AlCuSb<sub>2</sub>P<sub>2</sub> (#5), in the CuAlAs<sub>2</sub>P<sub>2</sub> lattice; r2SCAN meta-GGA; calculated E<sub>gap</sub>: 0.33 eV
Al<sub>3</sub>InN<sub>4</sub> (#8), +3% [010] uniaxial strain; optB88-vdW; calculated E<sub>gap</sub>: 2.41 eV
YBaAs (#139), (110) biaxial strain, ε<sub>∥</sub> = +2%, ε<sub>⊥</sub> = 0; AM05; calculated E<sub>gap</sub>: 0.00 eV
PbSrSiGeO<sub>6</sub> (#47), biaxially strained by +3% in the (001) plane; GGA-PBE; calculated E<sub>gap</sub>: 0.00 eV
BAlNP (R3m), +1% biaxial strain in the (0001) plane; HSE06@PBE; calculated E<sub>gap</sub>: 1.68 eV
magnesia (#166); GGA-PBE; calculated E<sub>gap</sub>: 3.90 eV [observed: MgO (Fm-3m): band gap 7.7 eV (direct, optical)]
cubic BAs (F-43m), +3.38% shear strain between [110] and [001]; GW (G0W0 from PBE); calculated E<sub>gap</sub>: 1.57 eV [observed: unstrained BAs (zincblende, F-43m): band gap 1.82 eV]
ZrMoCSi (R3m); revTPSS; calculated E<sub>gap</sub>: 0.00 eV